Calculated properties

Within r2SCAN, Zr₂Zn₃Ga₃ (Pmmm, No. 47) is found to have a ΔH_f of -0.5 eV atom⁻¹. Within r2SCAN+U, MgNi₂O₄ (Pnma, No. 62) is found to have a ΔH_f of -1.5 eV atom⁻¹. Cr₃FeRh₄ (I4/mmm, No. 139) was studied in r2SCAN, where its ΔH_f equals -0.2 eV atom⁻¹. Sr2YBiO6 (R-3) was studied in r2SCAN, where its ΔH_f equals -2.7 eV atom⁻¹.